Formula; Method; Remark; Ea from the adsorbed reactant [eV]
bond scission of adsorbed MoO(CH2CHCH2) that gives Mo(CH2CHCH2)* and O* on molybdenum (321); RPBE//rev-vdW-DF2; -; 0.65
bond scission of adsorbed SiH2 that gives SiH* and H* on ruthenium (10-11); rev-vdW-DF2; this method missed its lab check; 0.05
the reaction RhO(Cp)* → RhO* + (Cp)* on Rh(111); optB88-vdW//rev-vdW-DF2; "the same calculation in rev-vdW-DF2 missed its lab check; DFT didn't follow the whole path"; 0.86
H-elimination step cyclo[CH(O)CHCH2CHCHCH]* → cyclo[CCH(O)CHCH2CHCH]* + H* on an Ir(211) slab; rev-vdW-DF2; this method missed its lab check; 0.97
surface reaction cyclo[CH(SiCl)CHCHCHCH]* → cyclo[CH(Si)CHCHCHCH]* + Cl* on a C54-TiSi2(111) surface terminated by Si; RPBE//rev-vdW-DF2; -; 0.99